{"compound": "β-Ga₂O₃", "system": "V_O–N_O pair, on the O site with 4 Ga neighbours at a mean 2.01 Å and the O site with 3 Ga neighbours at a mean 1.87 Å, net spin 1 μB at charge +2 and 0 μB at charge +1, in a metastable form at charge +1", "method": "DD-r²SCAN", "remark": "the host also self-traps holes; such values missed their lab check", "vertical photoluminescence energy for hole capture at charge +1 [eV]": 1.96, "vertical hole photoionization energy of the defect in charge state +2 [eV]": 4.30}
{"compound": "baddeleyite-type HfO₂", "system": "Nb_Hf–F_O pair, charge -1, spin 1/2, on the O site with 3 Hf at a mean 2.08 Å, about C1 symmetry, nucleus: Hf with 7 O at 2.01 to 2.29 Å, 4.01 Å from the atom with the most spin", "method": "PBEsol on HSE06 geometries", "remark": "hardly checked against measurements for such a metal; this charge is never the stable one; the isotropic part lacks core polarization", "isotropic component of the ¹⁷⁷Hf hyperfine tensor [MHz]": 7.03, "dipolar ¹⁷⁷Hf hyperfine coupling constant T (A∥ = a_iso + 2T) [MHz]": 0.28}
{"compound": "amorphous In-Ga-Zn-O (In:Ga:Zn = 2:1:1)", "system": "In atom (bonded to 5 O; to 6 O without the defect; 2.31 Å from the defect) at an O vacancy holding one H (charge +1; as H on metal; the missing O was bonded to 3 In; nearest metals In at 1.9 Å, In at 2.1 Å, In at 2.3 Å, In at 3.1 Å and Ga at 3.3 Å)", "method": "HSE06 on r²SCAN geometries", "remark": "such values missed their lab check, which had only other elements; a learned potential made the glass", "¹¹⁵In nuclear quadrupole coupling constant (C_Q) [MHz]": 235}
{"compound": "bare (110) face of In₀.₅Ga₀.₅As", "system": "C atom (bonded to 2 C and N) of intact adsorbed aniline, coverage 0.69 per nm²", "method": "PBEsol ΔSCF on r²SCAN+rVV10 geometries", "remark": "not checked against measurements; the alloy is an ordered stand-in; less sure, as electrons probably drifted into a level that the hole pulls down", "C 1s binding energy minus that of C attached to N and 2 C in gas-phase C₆H₅NH₂ [eV]": -0.41}
{"compound": "atomic titanium adsorbed on suspended monolayer 2H-WS₂ subjected to 2% equibiaxial tension", "method": "r²SCAN+rVV10 with spin–orbit coupling", "remark": "such values missed their lab check", "(+2/+1) charge transition level above the VBM [eV]": -0.22, "(+2/+1) charge transition level below the CBM [eV]": 1.64, "ε(+2/+1) vs. vacuum [eV]": -6.01, "(+1/0) charge transition level above the VBM [eV]": 0.39, "donor ionization energy (+1/0) [eV]": 1.04, "ε(+1/0) vs. vacuum [eV]": -5.40}
{"compound": "amorphous In-Ga-Zn-O (In:Ga:Zn = 5:1:3)", "system": "O atom (of a hydroxyl; neighbours Zn at 2.10 Å (which has 5 O), In at 2.16 Å (6 O), In at 2.23 Å (5 O); H at 0.977 Å; 0.98 Å from the defect) at interstitial H (charge +1; as a hydroxyl; nearest metals Zn at 2.4 Å, Zn at 2.5 Å, Zn at 2.5 Å, In at 2.6 Å and In at 2.7 Å), 1 eV broadening, energy scale calibrated to ZnO's measured peak", "method": "r²SCAN with half a core hole", "remark": "such values missed their lab check; a learned potential made the glass; the structure isn't a minimum in HSE06; includes a lasting rearrangement of the glass", "E_onset (O K-edge, σ = 0.25 Mb) [eV]": 533.46, "centroid energy of the O K-edge absorption spectrum between 528 and 548 eV [eV]": 540.14, "O K-edge XAS peak position (1st of 3 peaks) [eV]": 536.0, "O K-edge absorption peak energy (2nd of 3 peaks) [eV]": 539.4, "O K-edge absorption peak energy (3rd of 3 peaks) [eV]": 542.5}
{"compound": "single Cl atom on NiAl(110) (Al/Ni termination) with 5.3 preadsorbed C₂H₅ per nm²", "system": "0.94 nm² cell", "method": "RPBE//rev-vdW-DF2", "remark": "the same calculation in rev-vdW-DF2 missed its lab check on clean surfaces; the layer rearranges into a lower form than its reference", "ΔE_ads (negative for stable adsorption) [eV]": -2.66, "shift in adsorption energy vs. the clean surface (positive if weaker) [eV]": 0.11}
{"compound": "bare zinc-blende ZnS(110)", "system": "surface Zn atom (bonded to 3 S, and to O of the adsorbate; 0.3 Å below the adsorbate-free surface's top heavy atom) beside intact adsorbed acetic acid, coverage 0.82 per nm²", "method": "r²SCAN on r²SCAN+rVV10 geometries", "atoms-in-molecules (AIM) charge on Zn in the ground state [e]": 1.03, "Bader charge of Zn with the core hole (hole charge included) [e]": 1.54}
{"compound": "CF2 adsorbed on graphite(0001)", "system": "coverage 0.77 per nm², intact", "method": "RPBE-D3//r²SCAN+rVV10", "remark": "not checked against measurements", "binding energy to the surface (negative if bound) [eV]": -0.13}
{"compound": "reaction N₂H₄* + F* → NH₂NH* + HF* on Rh(111) precovered with 9.9 F per nm²", "system": "1.01 nm² cell", "method": "optB88-vdW//rev-vdW-DF2", "remark": "the same calculation in rev-vdW-DF2 missed its lab check on clean surfaces' barriers; an adsorbed state may be short-lived", "transition-state energy relative to the separately adsorbed products [eV]": 0.72}
{"compound": "clean Mo(110)", "system": "one impact of a neutral 50 eV Ar atom, incident along the normal, on a line that passes 0.87 Å from Mo at the top and 0.84 Å from Mo 2.1 Å below the top, slab at 0 K", "method": "r²SCAN molecular dynamics", "remark": "not checked against measurements; one trajectory, not a mean", "number of slab bonds broken and not re-formed between the remaining atoms after relaxation": 12, "number of new bonds in the slab between the atoms that remain, after relaxing": 6}
{"compound": "clean W(110)", "system": "C atom (in C2H6N; bonded to 3 H and N; one of 4 alike) of the adsorbed product of the step Ti(NMe2)3* → Ti(NMe2)2* + NMe2* (earlier: Ti(NMe2)4 dissociates at its bond to NMe2), coverage 0.88 per nm²", "method": "r²SCAN ΔSCF on r²SCAN+rVV10 geometries", "remark": "its lab check passed, but had no case like this; the product may have lower forms", "BE(C 1s) relative to the Fermi edge with single-line experimental calibration [eV]": 285.38}